Relaxed structures from a DFT study of Ta(CH3)2 adsorbed on Al-terminated Al3Ta(110) precovered with 17.9 Ta per nm²

They can include metastable forms and reference structures, such as a clean host or a free molecule. Learned potentials proposed many of the starting structures, and made any amorphous part.

A slab (Al66C2H6Ta44), relaxed in rev-vdW-DF2 with the first 48 atoms held:
118
Lattice="10.8783 0 0 -2.7196 12.8247 0 0 0 27.5" pbc="T T F"
Al 1.36 2.138 6
Al 4.079 2.138 6
Al 6.799 2.138 6
Al 9.518 2.138 6
Al -1.36 6.412 6
Al 1.36 6.412 6
Al 4.079 6.412 6
Al 6.799 6.412 6
Al -1.36 10.687 6
Al 1.36 10.687 6
Al 4.079 10.687 6
Al 6.799 10.687 6
Al 0 0 7.36
Ta 2.72 0 7.36
Al 5.439 0 7.36
Ta 8.159 0 7.36
Ta 0 4.275 7.36
Al 2.72 4.275 7.36
Ta 5.439 4.275 7.36
Al 8.159 4.275 7.36
Al 0 8.55 7.36
Ta 2.72 8.55 7.36
Al 5.439 8.55 7.36
Ta 8.159 8.55 7.36
Al 1.36 2.138 8.72
Al 4.079 2.138 8.72
Al 6.799 2.138 8.72
Al 9.518 2.138 8.72
Al -1.36 6.412 8.72
Al 1.36 6.412 8.72
Al 4.079 6.412 8.72
Al 6.799 6.412 8.72
Al -1.36 10.687 8.72
Al 1.36 10.687 8.72
Al 4.079 10.687 8.72
Al 6.799 10.687 8.72
Ta 0 0 10.079
Al 2.72 0 10.079
Ta 5.439 0 10.079
Al 8.159 0 10.079
Al 0 4.275 10.079
Ta 2.72 4.275 10.079
Al 5.439 4.275 10.079
Ta 8.159 4.275 10.079
Ta 0 8.55 10.079
Al 2.72 8.55 10.079
Ta 5.439 8.55 10.079
Al 8.159 8.55 10.079
Al 1.357 2.139 11.449
Al -1.359 6.409 11.438
Al 1.363 6.416 11.436
Al 4.083 6.413 11.44
Al 6.8 6.409 11.443
Al -1.363 10.685 11.45
Al 6.796 10.687 11.448
Al 4.08 2.135 11.459
Al 6.8 2.13 11.466
Al 9.515 2.137 11.454
Al 1.361 10.691 11.454
Al 4.078 10.696 11.468
Al 0 0 12.766
Ta 2.708 0.003 12.8
Al 5.427 0.006 12.825
Ta 0.005 4.277 12.779
Al 2.728 4.269 12.773
Ta 5.449 4.268 12.795
Al 8.167 4.261 12.778
Ta 8.163 8.542 12.777
Al 0.009 8.553 12.771
Ta 2.729 8.559 12.783
Al 5.445 8.56 12.77
Ta 5.433 12.823 12.833
Al 1.31 2.144 14.229
Al 9.467 2.162 14.22
Al 1.322 6.426 14.173
Al 4.043 6.401 14.18
Al 6.763 6.424 14.188
Al 9.481 6.396 14.183
Al -1.405 10.685 14.231
Al 1.317 10.691 14.224
Al 6.756 10.663 14.2
Al 4.032 2.145 14.251
Al 6.755 2.118 14.27
Al 4.026 10.711 14.278
Ta 8.052 12.823 15.449
Ta 2.633 4.334 15.47
Ta 8.076 4.308 15.496
Ta -0.076 8.486 15.465
Ta 5.363 8.529 15.474
Ta 5.346 0.01 15.589
Ta -0.057 4.315 15.639
Ta 2.679 8.499 15.641
Ta 8.115 8.518 15.632
Ta 2.629 0.015 15.675
Ta 5.392 4.321 15.652
Ta 5.375 12.822 15.735
Ta 9.593 2.138 17.036
Ta 6.809 6.302 17.04
Ta 4.103 6.584 17.049
Ta 1.519 10.639 17.037
Ta 6.869 10.68 17.03
Ta 4.241 2.226 17.134
Ta 1.486 2.279 17.094
Ta 6.878 2.277 17.131
Ta 1.382 6.246 17.054
Ta -1.333 6.578 17.053
Ta -1.213 10.546 17.09
Ta 4.189 10.494 17.129
Ta -2.254 12.809 18.198
Ta 0.407 12.806 18.284
C 5.55 2.4 19.108
H 6.575 2.845 19.277
H 4.897 3.177 19.544
H 5.532 1.522 19.776
C -1.121 12.768 20.189
H -0.054 12.689 20.533
H -1.593 11.873 20.636
H 1.218 0.847 20.699

A slab (Al66C2H6Ta44), relaxed in rev-vdW-DF2 with the first 48 atoms held:
118
Lattice="10.8783 0 0 -2.7196 12.8247 0 0 0 27.5" pbc="T T F"
Al 1.36 2.138 6
Al 4.079 2.138 6
Al 6.799 2.138 6
Al 9.518 2.138 6
Al -1.36 6.412 6
Al 1.36 6.412 6
Al 4.079 6.412 6
Al 6.799 6.412 6
Al -1.36 10.687 6
Al 1.36 10.687 6
Al 4.079 10.687 6
Al 6.799 10.687 6
Al 0 0 7.36
Ta 2.72 0 7.36
Al 5.439 0 7.36
Ta 8.159 0 7.36
Ta 0 4.275 7.36
Al 2.72 4.275 7.36
Ta 5.439 4.275 7.36
Al 8.159 4.275 7.36
Al 0 8.55 7.36
Ta 2.72 8.55 7.36
Al 5.439 8.55 7.36
Ta 8.159 8.55 7.36
Al 1.36 2.138 8.72
Al 4.079 2.138 8.72
Al 6.799 2.138 8.72
Al 9.518 2.138 8.72
Al -1.36 6.412 8.72
Al 1.36 6.412 8.72
Al 4.079 6.412 8.72
Al 6.799 6.412 8.72
Al -1.36 10.687 8.72
Al 1.36 10.687 8.72
Al 4.079 10.687 8.72
Al 6.799 10.687 8.72
Ta 0 0 10.079
Al 2.72 0 10.079
Ta 5.439 0 10.079
Al 8.159 0 10.079
Al 0 4.275 10.079
Ta 2.72 4.275 10.079
Al 5.439 4.275 10.079
Ta 8.159 4.275 10.079
Ta 0 8.55 10.079
Al 2.72 8.55 10.079
Ta 5.439 8.55 10.079
Al 8.159 8.55 10.079
Al 1.362 2.136 11.449
Al 4.082 2.137 11.449
Al 1.362 6.413 11.446
Al -1.364 10.683 11.44
Al 1.357 10.691 11.439
Al 4.077 10.689 11.44
Al 6.795 10.685 11.441
Al 6.799 2.146 11.466
Al 9.517 2.14 11.454
Al 4.081 6.412 11.452
Al 6.798 6.406 11.467
Al 9.517 6.411 11.46
Al 5.431 0.011 12.773
Ta 8.148 0.004 12.786
Al 10.868 0.001 12.772
Ta 0.008 4.274 12.798
Al 2.719 4.271 12.767
Ta 5.444 4.274 12.828
Al 8.168 4.283 12.823
Al -0.011 8.546 12.773
Al 5.431 8.54 12.772
Ta 8.147 8.543 12.798
Ta 2.715 8.558 12.777
Ta -0.006 12.822 12.78
Al 1.404 2.135 14.23
Al 4.121 2.11 14.203
Al 9.558 2.142 14.222
Al 1.402 6.409 14.217
Al 4.122 6.435 14.21
Al -1.327 10.675 14.184
Al 1.39 10.708 14.183
Al 4.11 10.676 14.182
Al 6.835 10.698 14.184
Al 6.848 2.16 14.271
Al -1.317 6.417 14.25
Al 6.842 6.398 14.27
Ta 2.823 4.27 15.452
Ta 0.073 8.608 15.469
Ta 5.509 8.581 15.478
Ta -2.646 12.778 15.469
Ta 2.8 12.795 15.481
Ta 8.252 4.283 15.588
Ta 2.767 8.588 15.632
Ta 0.052 12.8 15.644
Ta 5.476 12.784 15.637
Ta 0.084 4.272 15.686
Ta 5.504 4.267 15.726
Ta 8.202 8.602 15.674
Ta 4.031 2.14 17.038
Ta 4.003 6.419 17.04
Ta 1.32 10.531 17.049
Ta 6.763 10.563 17.049
Ta 4.046 10.825 17.047
Ta 1.242 2.008 17.11
Ta 6.718 1.955 17.115
Ta 9.403 2.103 17.057
Ta 1.229 6.539 17.06
Ta 9.371 6.47 17.126
Ta 6.651 6.557 17.098
Ta -1.391 10.862 17.057
Ta 2.259 4.29 18.195
Ta -0.449 4.36 18.353
H 8.318 6.704 19.294
C 9.104 5.925 19.491
H 8.519 5.096 19.947
C 1.09 4.302 20.186
H -1.146 6.387 20.27
H 1.884 3.571 20.475
H 0.174 3.823 20.607
H 1.258 5.233 20.753

A slab (Al66C2H6Ta44), relaxed in rev-vdW-DF2 with the first 48 atoms held:
118
Lattice="10.8783 0 0 -2.7196 12.8247 0 0 0 27.5" pbc="T T F"
Al 1.36 2.138 6
Al 4.079 2.138 6
Al 6.799 2.138 6
Al 9.518 2.138 6
Al -1.36 6.412 6
Al 1.36 6.412 6
Al 4.079 6.412 6
Al 6.799 6.412 6
Al -1.36 10.687 6
Al 1.36 10.687 6
Al 4.079 10.687 6
Al 6.799 10.687 6
Al 0 0 7.36
Ta 2.72 0 7.36
Al 5.439 0 7.36
Ta 8.159 0 7.36
Ta 0 4.275 7.36
Al 2.72 4.275 7.36
Ta 5.439 4.275 7.36
Al 8.159 4.275 7.36
Al 0 8.55 7.36
Ta 2.72 8.55 7.36
Al 5.439 8.55 7.36
Ta 8.159 8.55 7.36
Al 1.36 2.138 8.72
Al 4.079 2.138 8.72
Al 6.799 2.138 8.72
Al 9.518 2.138 8.72
Al -1.36 6.412 8.72
Al 1.36 6.412 8.72
Al 4.079 6.412 8.72
Al 6.799 6.412 8.72
Al -1.36 10.687 8.72
Al 1.36 10.687 8.72
Al 4.079 10.687 8.72
Al 6.799 10.687 8.72
Ta 0 0 10.079
Al 2.72 0 10.079
Ta 5.439 0 10.079
Al 8.159 0 10.079
Al 0 4.275 10.079
Ta 2.72 4.275 10.079
Al 5.439 4.275 10.079
Ta 8.159 4.275 10.079
Ta 0 8.55 10.079
Al 2.72 8.55 10.079
Ta 5.439 8.55 10.079
Al 8.159 8.55 10.079
Al -1.357 6.411 11.436
Al 1.36 6.422 11.429
Al 4.072 6.411 11.437
Al 6.794 6.401 11.442
Al -1.361 10.679 11.443
Al 6.799 10.691 11.437
Al 1.359 2.134 11.532
Al 4.069 2.126 11.456
Al 6.799 2.135 11.454
Al 9.533 2.143 11.464
Al 1.36 10.69 11.456
Al 4.079 10.696 11.461
Al 0.006 0.01 12.786
Al 5.437 0.006 12.802
Ta 8.171 0.007 12.812
Al 2.703 4.245 12.758
Ta 0.006 4.316 12.799
Ta 5.42 4.257 12.815
Al 8.161 4.258 12.782
Ta 8.151 8.533 12.774
Al -0.001 8.562 12.777
Ta 2.724 8.571 12.801
Al 5.434 8.558 12.76
Ta -0.006 12.786 12.793
Al 3.994 2.117 14.2
Al 6.815 2.145 14.21
Al 9.619 2.143 14.225
Al 6.797 6.377 14.188
Al 1.424 6.488 14.153
Al 4.123 6.46 14.168
Al 9.501 6.451 14.156
Al -1.365 10.61 14.209
Al 6.785 10.647 14.179
Al 1.404 10.664 14.228
Al 4.092 10.699 14.257
Al 1.344 2.178 15.235
Ta 2.813 4.419 15.425
Ta 5.476 8.483 15.439
Ta 5.464 0.062 15.524
Ta 8.137 4.291 15.489
Ta 0.053 8.521 15.505
Ta 8.153 12.681 15.488
Ta 0.037 4.567 15.618
Ta 8.189 8.489 15.646
Ta 0.01 12.673 15.603
Ta 8.167 0.029 15.727
Ta 5.478 4.205 15.724
Ta 2.766 8.569 15.744
Ta 3.751 2.191 16.957
Ta 9.87 2.327 17.032
Ta 6.773 6.44 17.04
Ta 6.573 10.409 17.046
Ta 6.944 2.158 17.062
Ta 4.029 6.293 17.064
Ta 9.465 6.404 17.092
Ta 1.22 10.59 17.072
Ta 3.917 10.838 17.11
Ta 1.371 6.584 17.162
Ta -1.588 10.766 17.161
Ta 1.457 3.642 17.731
Ta 1.381 0.861 17.82
Ta 6.913 12.758 18.114
C 8.459 2.073 18.955
C 5.391 10.772 19.089
H 7.377 2.367 19.169
H 4.27 10.711 19.284
H 9.02 2.875 19.468
H 5.773 9.887 19.626
H 8.554 1.186 19.653
H 5.654 11.64 19.755

A slab (Al66Ta43), relaxed in rev-vdW-DF2 with the first 48 atoms held:
109
Lattice="10.8783 0 0 -2.7196 12.8247 0 0 0 27.5" pbc="T T F"
Al 1.36 2.138 6
Al 4.079 2.138 6
Al 6.799 2.138 6
Al 9.518 2.138 6
Al -1.36 6.412 6
Al 1.36 6.412 6
Al 4.079 6.412 6
Al 6.799 6.412 6
Al -1.36 10.687 6
Al 1.36 10.687 6
Al 4.079 10.687 6
Al 6.799 10.687 6
Al 0 0 7.36
Ta 2.72 0 7.36
Al 5.439 0 7.36
Ta 8.159 0 7.36
Ta 0 4.275 7.36
Al 2.72 4.275 7.36
Ta 5.439 4.275 7.36
Al 8.159 4.275 7.36
Al 0 8.55 7.36
Ta 2.72 8.55 7.36
Al 5.439 8.55 7.36
Ta 8.159 8.55 7.36
Al 1.36 2.138 8.72
Al 4.079 2.138 8.72
Al 6.799 2.138 8.72
Al 9.518 2.138 8.72
Al -1.36 6.412 8.72
Al 1.36 6.412 8.72
Al 4.079 6.412 8.72
Al 6.799 6.412 8.72
Al -1.36 10.687 8.72
Al 1.36 10.687 8.72
Al 4.079 10.687 8.72
Al 6.799 10.687 8.72
Ta 0 0 10.079
Al 2.72 0 10.079
Ta 5.439 0 10.079
Al 8.159 0 10.079
Al 0 4.275 10.079
Ta 2.72 4.275 10.079
Al 5.439 4.275 10.079
Ta 8.159 4.275 10.079
Ta 0 8.55 10.079
Al 2.72 8.55 10.079
Ta 5.439 8.55 10.079
Al 8.159 8.55 10.079
Al 1.361 2.135 11.448
Al 4.081 2.134 11.447
Al 1.362 6.414 11.448
Al 4.081 6.417 11.448
Al -1.361 10.685 11.446
Al 1.359 10.689 11.448
Al 6.798 10.686 11.449
Al 6.8 2.137 11.456
Al 9.52 2.137 11.456
Al -1.358 6.412 11.455
Al 6.799 6.413 11.455
Al 4.079 10.688 11.452
Al 2.72 4.275 12.748
Al 5.435 -0.001 12.781
Ta 8.159 0.001 12.799
Al 10.872 -0.001 12.777
Ta 0.011 4.274 12.816
Ta 5.439 4.275 12.81
Al 8.163 4.276 12.775
Al -0.006 8.548 12.776
Ta 8.158 8.547 12.796
Ta 2.714 8.553 12.797
Al 5.434 8.553 12.783
Ta -0.006 12.822 12.793
Al 4.12 2.11 14.204
Al 6.844 2.146 14.224
Al 9.562 2.128 14.239
Al 1.398 2.154 14.208
Al -1.317 6.419 14.236
Al 1.397 6.396 14.209
Al 4.119 6.441 14.206
Al 6.845 6.403 14.224
Al -1.326 10.671 14.204
Al 1.396 10.708 14.212
Al 4.115 10.675 14.219
Al 6.834 10.693 14.21
Ta 2.831 4.275 15.432
Ta 5.521 -0.001 15.495
Ta 8.237 4.274 15.459
Ta 0.069 8.587 15.475
Ta 5.519 8.551 15.499
Ta -2.65 12.786 15.477
Ta 2.772 -0.001 15.663
Ta 5.528 4.275 15.665
Ta 8.21 8.55 15.677
Ta 2.771 8.556 15.668
Ta 5.49 12.817 15.676
Ta 0.08 4.275 15.765
Ta 1.31 10.546 17.048
Ta 6.749 10.531 17.049
Ta -1.403 10.826 17.046
Ta 1.209 1.944 17.074
Ta 6.708 1.996 17.067
Ta 3.969 2.299 17.053
Ta 9.367 2.314 17.072
Ta 3.967 6.248 17.053
Ta 9.37 6.23 17.072
Ta 1.211 6.607 17.075
Ta 6.71 6.55 17.066
Ta 4.023 10.848 17.052
Ta 1.902 4.274 18.034
